DFT results

[HSE06 on r2SCAN+rVV10 geometries] rock-salt AlN co-doped with 8.33 at.% Ga and 8.33 at.% La (cation basis), zero stress, one Al40Ga4La4N48 special quasirandom structure (SQS) (remark: the same calculation in r2SCAN+rVV10 missed its lab check): relative energy (wurtzite phase = 0) = 502.8 meV per formula unit